Computed values

Sc5Fe2Cu [Fmmm], neutral Sc vacancy (5-fold site), 32-atom supercell, elemental reference states
functional: DFT-HSE06
remark: doubtful: it includes the strain energy of another functional's geometry
formation energy: -6.65 eV

KLiMnCl6 [P312]
functional: DFT-HSE06
theoretical band gap: 2.43 eV

InGa5P6 [P2]
functional: M05
theoretical widest gap near the Fermi level: 2.954 eV
theoretical gap between filled and empty levels: 2.954 eV

AgCd2AlS4 [I-42m], (100) surface, 5.7 Å film
functional: DFT-PBEsol
surface energy: 0.68 J/m2

Hf2ZrS4Se2 [Cm]
functional: HSE06+D3
theoretical smallest direct gap: 1.720 eV
hole mass (harmonic mean over directions): 0.339 m_e

W5S7Se3, substitutional N on the S site (site 3 of 7) in a sheet, 1-in-14 replacement
functional: DFT-r2SCAN
remark: doubtful
work function: 5.27 eV

BaAuAl2Ge [I4mm], (100) surface, 8.9 Å film
functional: DFT-HSE06
work function: 3.48 eV

Mg3Ga(10-11) slab [R-3m], 10.4-Å-thick slab
functional: DFT (LDA)
remark: doubtful: it includes the strain energy of another functional's geometry
surface energy: 0.71 J/m2